DFT results

Q: What does r2SCAN+rVV10 give for LiNdSe2 (space group R-3m, #166)?
A: The shear modulus is 25 GPa and the Young's modulus is 62 GPa.

Q: What does r2SCAN+rVV10 give for BiVWO7 (space group P-1, #2)?
A: The net magnetic moment μ is 0.00 μ_B/atom.

Task: estimate the r2SCAN meta-GGA result for NaSr2Co8Al6Ge2 (space group P4/mmm, #123).
Answer: E_form -0.42 eV atom⁻¹

Q: What does HSE06+D3 give for CrSnAs2 (space group I212121) (remark: the magnetic order is undecided)?
A: The net magnetic moment μ is 1.00 μ_B/atom.

Q: What does r2SCAN meta-GGA give for LiTiO2 (space group I41/amd)?
A: The net magnetic moment μ is 0.00 μ_B/atom.

Task: estimate the HSE06 hybrid DFT result for Be3TaN3 (space group P-6m2, #187).
Answer: calculated band gap 2.15 eV

Task: estimate the r2SCAN meta-GGA result for PaAl3 (space group Pm-3m, #221).
Answer: shear modulus 67 GPa and Young's modulus 165 GPa

Task: estimate the r2SCAN meta-GGA result for GaVO4 (space group Cmcm).
Answer: shear modulus 64 GPa and Young's modulus 160 GPa